First-principles data

Task: estimate the r2SCAN meta-GGA result for Sr2LaCu2O7 in I4/mmm.
Answer: density 6.24 g/cm³, energy above competing phases 16 meV/atom, cohesive energy 5.07 eV/atom and states at Fermi level 0.17 per eV per atom

Q: What does r2SCAN+rVV10 give for EuBi10HfGe12Te36 in C2?
A: The density is 6.43 g/cm³, the energy above competing phases is 9 meV/atom and the cohesive energy is 3.16 eV/atom.

Q: What does r2SCAN meta-GGA give for Y5TaN6 in C2/c?
A: The density is 7.20 g/cm³, the energy above competing phases is 29 meV/atom, the cohesive energy is 6.60 eV/atom and the states at Fermi level is 0.20 per eV per atom.

Task: estimate the r2SCAN meta-GGA result for CsPt4 in P63/mmc.
Answer: density 9.88 g/cm³, energy above competing phases 141 meV/atom, cohesive energy 4.72 eV/atom and states at Fermi level 0.94 per eV per atom

Q: What does DFT (PBEsol) give for NiPtPb3 in Pnma?
A: The density is 13.03 g/cm³, the energy above competing phases is 71 meV/atom and the states at Fermi level is 0.46 per eV per atom.

Q: What does r2SCAN meta-GGA give for NaLi2Ti6B14 in R-3m?
A: The density is 3.48 g/cm³, the energy above competing phases is 13 meV/atom, the cohesive energy is 6.08 eV/atom and the states at Fermi level is 0.10 per eV per atom.

Q: What does r2SCAN+rVV10 give for BaCaSi in P4/nmm?
A: The density is 3.42 g/cm³, the energy above competing phases is -36 meV/atom and the cohesive energy is 3.64 eV/atom.

Task: estimate the r2SCAN meta-GGA result for Na2ZnNiO4 in P2/m.
Answer: density 4.84 g/cm³, energy above competing phases 41 meV/atom and cohesive energy 3.88 eV/atom

Q: What does r2SCAN+rVV10 give for actinium oxybromide in P4/nmm?
A: The density is 7.77 g/cm³, the energy above competing phases is -215 meV/atom and the cohesive energy is 6.07 eV/atom.
Measurements on it find a density of 7.89 g/cm³ (PbFCl type, X-ray density from lattice constants, X-ray diffraction).

Q: What does r2SCAN+U give for delafossite CuCoO2?
A: The density is 6.51 g/cm³ and the energy above competing phases is -16 meV/atom.

Q: What does r2SCAN meta-GGA give for Ti8O2N3 in C2/m?
A: The density is 5.10 g/cm³, the energy above competing phases is 73 meV/atom, the cohesive energy is 6.22 eV/atom and the states at Fermi level is 0.57 per eV per atom.

Task: estimate the r2SCAN+rVV10 result for GdAg12Cd5AlSn5Te12Se12 in C2.
Answer: density 5.97 g/cm³, energy above competing phases 80 meV/atom and cohesive energy 3.13 eV/atom

Q: What does r2SCAN meta-GGA give for Ca10(O2)(PO4)6 in P-3?
A: The density is 3.22 g/cm³, the energy above competing phases is -17 meV/atom and the cohesive energy is 5.83 eV/atom.

Task: estimate the r2SCAN+rVV10 result for zinc orthoborate in Pnnm.
Answer: density 5.04 g/cm³, energy above competing phases 50 meV/atom and cohesive energy 5.21 eV/atom

Task: estimate the r2SCAN meta-GGA result for BiNb3O10 in P-1.
Answer: density 6.20 g/cm³, energy above competing phases 92 meV/atom and cohesive energy 5.91 eV/atom

Task: estimate the r2SCAN meta-GGA result for Cu2CdTiS4 in P-42m.
Answer: density 4.09 g/cm³ and cohesive energy 3.97 eV/atom

Task: estimate the r2SCAN meta-GGA result for Nb4MoC5 in I4/m.
Answer: density 7.91 g/cm³, energy above competing phases 70 meV/atom, cohesive energy 7.42 eV/atom and states at Fermi level 0.39 per eV per atom

Task: estimate the r2SCAN meta-GGA result for BiSc3O6 in Ia-3.
Answer: density 5.57 g/cm³, energy above competing phases 91 meV/atom and cohesive energy 6.25 eV/atom

Task: estimate the r2SCAN meta-GGA result for TaRe2 in I4/mmm.
Answer: density 19.45 g/cm³, energy above competing phases 178 meV/atom, cohesive energy 7.85 eV/atom and states at Fermi level 0.59 per eV per atom

Q: What does r2SCAN meta-GGA give for OsPt3 in R-3m?
A: The density is 21.54 g/cm³, the cohesive energy is 6.23 eV/atom and the states at Fermi level is 1.139 per eV per atom.

Task: estimate the r2SCAN+U result for BaNi4O8 in R-3m.
Answer: density 4.68 g/cm³ and energy above competing phases 48 meV/atom

Q: What does r2SCAN meta-GGA give for Ag20Bi3PdF32 in I-42m?
A: The density is 7.12 g/cm³, the energy above competing phases is 37 meV/atom and the cohesive energy is 3.19 eV/atom.

Task: estimate the r2SCAN+rVV10 result for BaYCuTe3 in Cmcm.
Answer: density 6.03 g/cm³, energy above competing phases -35 meV/atom and cohesive energy 4.52 eV/atom

Task: estimate the r2SCAN meta-GGA result for MgAl2GeP4 in I-4.
Answer: density 2.69 g/cm³, energy above competing phases 31 meV/atom and cohesive energy 3.84 eV/atom